Computed values

rev-vdW-DF2 on r²SCAN+rVV10 geometries run on amorphous As2Se3, one H2 molecule, at one cell's lowest site, centred 3.09 Å from the nearest atom of the undisturbed glass, closest contact H to As 3.01 Å (remark: not checked against measurements; a learned potential made the glass) finished: ΔE_sol (free gas → dissolved state, negative if exothermic) = -0.07 eV
r²SCAN run on OsAl [Pm-3m], V on Al's site, rich limits set by the pure elements or spontaneous vacancies, ignoring other compounds (remark: not checked against measurements) finished: defect formation energy of dissolved V, Os-rich chemical potentials, bulk V reference = -1.43 eV, defect formation energy of dissolved V, Al-rich chemical potentials, bulk V reference = -0.54 eV
optB86b-vdW on r²SCAN geometries run on MoSi2 [I4/mmm], La on Si's site (remark: not checked against measurements; may not be converged with the cell's size) finished: La impurity formation energy, referenced to bulk La and bulk Si = 4.37 eV
PBEsol on r²SCAN geometries run on hexagonal MoC [#187], point defect Pt_i (remark: not checked against measurements; it pushes an atom of C off its site) finished: Pt defect formation energy (reference: elemental bulk Pt) = 9.74 eV
PBEsol on r²SCAN geometries run on tetragonal W2N [#141], point defect Co_i (remark: not checked against measurements; the host's order may not be its lowest; a lower, disordered structure isn't counted) finished: Co defect formation energy (reference: elemental bulk Co) = 3.04 eV
RPBE on r²SCAN geometries run on orthorhombic Mo2C [#60], point defect Nb_i (remark: not checked against measurements; it pushes an atom of Mo off its site) finished: Nb defect formation energy (reference: elemental bulk Nb) = 5.03 eV
PBEsol on r²SCAN geometries run on RuTi [Pm-3m], Fe on Ti's site (remark: not checked against measurements) finished: Fe impurity formation energy, referenced to bulk Fe and bulk Ti = 1.95 eV
RPBE on r²SCAN geometries run on added Hf atom in a-TaB2, relaxed from the largest voids, mean over sites (remark: not checked against measurements; a learned potential made the glass; the glass settled further at some sites) finished: solution energy with respect to elemental bulk Hf = -0.37 eV
RPBE on rescaled r²SCAN geometries run on hexagonal AlTi2N [#194], F bound to the Al vacancy, F next to 3 Ti, including the vacancy's formation, F taken from HF with release of H2, removed Al referred to the pure element (remark: not checked against measurements) finished: solution energy without ZPE correction = 1.69 eV, energy of solution corrected for zero-point vibrations using r2SCAN frequencies = 1.65 eV
PBEsol on r²SCAN geometries run on Pd2Si [P-62m], Y on Pd's site, the lowest of the inequivalent sites, rich limits set by the pure elements or spontaneous vacancies, ignoring other compounds (remark: not checked against measurements) finished: defect formation energy of dissolved Y, Pd-rich chemical potentials, bulk Y reference = -0.49 eV, defect formation energy of dissolved Y, Si-rich chemical potentials, bulk Y reference = -1.64 eV
r²SCAN+rVV10 on rescaled r²SCAN geometries run on Ti2AlC [P63/mmc], interstitial Cl, most stable site, Cl next to 2 Ti and 3 Al, Cl taken from Cl2 gas (remark: not checked against measurements) finished: solution energy without ZPE correction = 0.54 eV, energy of solution corrected for zero-point vibrations using r2SCAN frequencies = 0.57 eV
PBEsol on r²SCAN geometries run on Os [P63/mmc], Zn on Os's site (remark: not checked against measurements) finished: Zn defect formation energy (reference: elemental bulk Zn) = 1.23 eV
r²SCAN run on Nb2N [P-31m], V on Nb's site, rich limits set by the pure elements or spontaneous vacancies, ignoring other compounds (remark: not checked against measurements) finished: defect formation energy of dissolved V, Nb-rich chemical potentials, bulk V reference = 0.33 eV, defect formation energy of dissolved V, N-rich chemical potentials, bulk V reference = -1.25 eV
PBE0-D3(BJ) on r²SCAN+rVV10 geometries run on amorphous SiOₓ with x = 1.75 (modelled as Si40O70), one HF molecule, at one cell's lowest site, centred 2.57 Å from the nearest atom of the undisturbed glass, closest contact H to O 1.64 Å (remark: not checked against measurements; the glass is a bond-switching model) finished: ΔE_sol (free gas → dissolved state, negative if exothermic) = -0.42 eV
RPBE on r²SCAN geometries run on TaSi2 [P6222], K on Si's site (remark: not checked against measurements) finished: K impurity formation energy, referenced to bulk K and bulk Si = 6.68 eV
PBEsol on r²SCAN geometries run on added Ge atom in a-Ta2O5, charge +1, Fermi level at mid-gap, mean over cells' lowest sites (remark: not checked against measurements; a learned potential made the glass; charge or spin leaves the guest in some cells) finished: solution energy with respect to elemental bulk Ge = 0.61 eV, insertion energy relative to an isolated Ge atom = -3.54 eV
r²SCAN+rVV10 run on a-La2Si2O7, one Ne atom, at one cell's lowest site, centred 2.39 Å from the nearest atom of the undisturbed glass, closest contact Ne to O 2.57 Å (remark: not checked against measurements; a learned potential made the glass) finished: ΔE_sol (free gas → dissolved state, negative if exothermic) = 0.12 eV, zero-point vibrational energy (ZPVE) correction to the solution energy = 0.03 eV
rev-vdW-DF2 on r²SCAN+rVV10 geometries run on a-GeSe2, one CO2 molecule, at one cell's lowest site, centred 2.96 Å from the nearest atom of the undisturbed glass, closest contact O to Se 3.05 Å (remark: not checked against measurements; a learned potential made the glass) finished: ΔE_sol (free gas → dissolved state, negative if exothermic) = -0.18 eV
RPBE on r²SCAN geometries run on orthorhombic TiSi [#62], point defect Mg_Ti, rich limits set by the pure elements or spontaneous vacancies, ignoring other compounds (remark: not checked against measurements) finished: defect formation energy of dissolved Mg, Ti-rich chemical potentials, bulk Mg reference = 2.26 eV, defect formation energy of dissolved Mg, Si-rich chemical potentials, bulk Mg reference = 0.78 eV
PBEsol on rescaled r²SCAN geometries run on TiAlN2 [I41/amd], B trapped at a vacancy of Al, B next to 3 N, one Ti atom moved from its own site to a site of Al, including the vacancy's formation, B taken from α-rhombohedral B, removed Al referred to the pure element (remark: not checked against measurements) finished: solution energy without ZPE correction = 2.52 eV
PBEsol on r²SCAN geometries run on orthorhombic Ni2Si [#62], point defect W_i (remark: not checked against measurements; it pushes an atom of Ni off its site) finished: W defect formation energy (reference: elemental bulk W) = 4.53 eV
RPBE on r²SCAN geometries run on tetragonal Al3Ti [#139], point defect Rh_Al, the lowest of the inequivalent sites (remark: not checked against measurements) finished: Rh impurity formation energy, referenced to bulk Rh and bulk Al = -0.29 eV
DD-PBE0 on r²SCAN geometries run on interstitial Sb atom in phosphosilicate glass with P/Si ratio 1/8, charge -1, Fermi level at mid-gap, mean over cells' lowest sites (remark: not checked against measurements; the glass is a bond-switching model) finished: insertion energy relative to an isolated Sb atom = 2.50 eV
rev-vdW-DF2 on r²SCAN+rVV10 geometries run on BSG oxide with a 4:15 B-to-Si atomic ratio (simulation cell Si30B8O72), one triplet O2 molecule, at one cell's lowest site, centred 3.38 Å from the nearest atom of the undisturbed glass, closest contact O to O 3.15 Å (remark: not checked against measurements; the glass is a bond-switching model; the search can miss sites where the gas takes an electron or reacts) finished: ΔE_sol (free gas → dissolved state, negative if exothermic) = -0.27 eV
optB86b-vdW on r²SCAN geometries run on tetragonal Ta4N5 [#87], point defect Ir_Ta, rich limits set by the pure elements or spontaneous vacancies, ignoring other compounds (remark: not checked against measurements) finished: defect formation energy of dissolved Ir, Ta-rich chemical potentials, bulk Ir reference = 5.69 eV, defect formation energy of dissolved Ir, N-rich chemical potentials, bulk Ir reference = 3.13 eV
rev-vdW-DF2 on r²SCAN+rVV10 geometries run on amorphous TiSi2O6, one CO2 molecule, at one cell's lowest site, centred 2.62 Å from the nearest atom of the undisturbed glass, closest contact O to Ti 2.28 Å (remark: not checked against measurements; a learned potential made the glass; bonds of the glass change; for the intact gas, which may also react with the glass; counted from a lower form of the glass) finished: ΔE_sol (free gas → dissolved state, negative if exothermic) = -0.17 eV
RPBE on rescaled r²SCAN geometries run on cubic RuSi [#221], point defect Ar_i, most stable site, Ar takes a site of Si and pushes that atom out, Ar next to 8 Ru and 7 Si, host Si displaced off the lattice sites, Ar taken from Ar gas (remark: not checked against measurements; the small cell strains the interstitial, raising its energy) finished: solution energy without ZPE correction = 13.03 eV, energy of solution corrected for zero-point vibrations using r2SCAN frequencies = 13.09 eV
r²SCAN run on VN [P-6m2], Cd on N's site (remark: not checked against measurements; a structure wasn't relaxed in its final electronic state) finished: Cd impurity formation energy, referenced to bulk Cd and N2 = 13.22 eV
DD-PBE0 on r²SCAN geometries run on an extra Sn atom in phosphosilicate glass with one P to eight Si, charge +2, Fermi level at mid-gap, mean over cells' lowest sites (remark: not checked against measurements; the glass is a bond-switching model) finished: insertion energy relative to an isolated Sn atom = -1.85 eV
r²SCAN run on NbSi2 [P6222], Pd on Si's site (remark: not checked against measurements) finished: Pd impurity formation energy, referenced to bulk Pd and bulk Si = 1.13 eV
PBEsol on r²SCAN geometries run on ZrC [Fm-3m], interstitial Ti (remark: not checked against measurements) finished: Ti defect formation energy (reference: elemental bulk Ti) = 6.25 eV
r²SCAN run on Ni2Al3 [P-3m1], Zr on Ni's site, rich limits set by the pure elements or spontaneous vacancies, ignoring other compounds (remark: not checked against measurements) finished: defect formation energy of dissolved Zr, Ni-rich chemical potentials, bulk Zr reference = 2.78 eV, defect formation energy of dissolved Zr, Al-rich chemical potentials, bulk Zr reference = 1.19 eV